compound  symmetry  system  theory  lattice thermal conductivity κ<sub>L</sub> of an individual 100 nm crystallite along the a axis [W/(m K)]  phonon thermal conductivity in the b direction inside one 100 nm grain [W/(m K)]  intragrain lattice thermal conductivity along c for a grain size of 100 nm [W/(m K)]
TlCuPO<sub>4</sub>  C2/c, No. 15  at 600 K  r²SCAN  0.68  0.99  0.53
ZnCoSi<sub>2</sub>O<sub>6</sub>  C2/c, No. 15  at 300 K  r2SCAN+U  3.1  2.7  6.2
ZnMn(CO<sub>3</sub>)<sub>2</sub>  R-3, No. 148  at 300 K  r2SCAN+U  4.5  4.5  3.7
SrMgNi(PO<sub>4</sub>)<sub>2</sub>  P-1, No. 2  at 600 K  r2SCAN+U  1.7  1.4  1.4
zinc nickel iron oxide ZnNiFe<sub>4</sub>O<sub>8</sub>  R3m, No. 160  at 600 K  r2SCAN+U  5.5  5.5  5.1
manganese zirconium oxide MnZrO<sub>3</sub>  R3c, No. 161  at 600 K  r2SCAN+U  2.8  2.8  2.9
erbium beryllium chromium sulfide Er<sub>3</sub>BeCrS<sub>7</sub>  P6<sub>3</sub>, No. 173  at 600 K  r²SCAN  0.64  0.64  1.2
SeS  P1, No. 1  at 300 K  r2SCAN+rVV10  0.52  0.45  1.9